Computed values

| formula | case | theory | remark | core-electron binding energy shift ΔCEBE of In 3d from the In mean in the defect-free film [eV] |
|---|---|---|---|---|
| amorphous InGaZnO4 of low density (5.24 g/cm³) | In atom (neighbours O at 2.06, 2.11, 2.11, 2.17 and 2.36 Å; nearest metal Zn at 3.01 Å), defect-free, quenched sample 3 | HSE06 ΔSCF on r2SCAN geometries | not checked against measurements; a learned potential made the glass | -0.17 |